When C11b HfPd2 (+2.4% biaxial strain in (001), no Poisson relaxation) is calculated with PET-OMAD-S (machine-learned potential), the energy relative to the unstrained cell is 19.91 meV/atom and the mean in-plane stress, positive in tension is 7.601 GPa.
We ran rigid-ion Morse (force field) on orthorhombic Ba2ZrTiO6 [Amm2, No. 38] (+0.5% [100] uniaxial strain) (remark: doubtful) and found that its energy relative to the unstrained cell is 0.268 meV/atom and its uniaxial stress, positive in tension is 1.221 GPa.
When ZrO2 [P42/nmc] (+2% uniaxial strain along [110]) is calculated with DFT (PBEsol), the energy relative to the unstrained cell is 5.546 meV/atom and the uniaxial stress, positive in tension is 8.300 GPa.
When monoclinic Zn2Si2S3Te3 [C2/m, No. 12] (under +3% shear between [001] and [010]) is calculated with PET-OMAD-S (machine-learned potential), the energy relative to the unstrained cell is 1.147 meV/atom and the shear stress is 0.555 GPa.